PBEsol predicts that anti-Ruddlesden-Popper Sr₄Sb₂O has a formation energy of -1.62 eV/atom.

PET-MAD-S 1.6 (machine-learned potential) gives Sr₅Ga₅Sn [P6̄m2, No. 187] a formation energy of -0.60 eV/atom.

HSE06 gives ScRhGaAl₄ [P4/mmm, No. 123] a formation energy of -0.75 eV/atom.

vdW-DF3-opt2 predicts that Na₂InAlSe₄ [I4̄, No. 82] has a formation energy of -0.91 eV/atom.

PET-OMat-S (machine-learned potential) gives CaCu5AlGa [Cmcm] a formation energy of -0.06 eV/atom.

MACE-MPA-0 (machine-learned potential) gives BaSr2CaHf2Ti2O12 [R3m] a formation energy of -3.37 eV/atom.

GAM gives Ca₂CuF₈ [C2/m, No. 12] (remark: doubtful: it includes the strain energy of another functional's geometry) a formation energy of -2.54 eV/atom.

r2SCAN+D4 predicts that CsBe₄As₃ [P4/mmm, No. 123] has a formation energy of -0.36 eV/atom.

SevenNet-0 (machine-learned potential) gives GdTiO₃ [P6₃/mmc, No. 194] a formation energy of -3.18 eV/atom.

SevenNet-0 (machine-learned potential) predicts that Tl₂NbO₃F [I4mm, No. 107] has a formation energy of -1.99 eV/atom.

PBEsol predicts that MnCuSn [Pnma] has a formation energy of 0.16 eV/atom.

BEEF-vdW gives BaSrMnZn2As2O2 [I4mm] (remark: doubtful: it includes the strain energy of another functional's geometry) a formation energy of -1.36 eV/atom.

MS2 predicts that Pb₂CoWO₆ [C2/m, No. 12] (remark: doubtful: it includes the strain energy of another functional's geometry) has a formation energy of -1.61 eV/atom.

MACE-MPA-0 (machine-learned potential) predicts that Ca₂GeS₄ [P2₁/m, No. 11] has a formation energy of -1.33 eV/atom.

LDA predicts that TaFe₃ [Fm3̄m, No. 225] (remark: doubtful: it includes the strain energy of another functional's geometry) has a formation energy of -0.14 eV/atom.

PBEsol predicts that YCd₂Al₂ [I4/mmm, No. 139] has a formation energy of -0.22 eV/atom.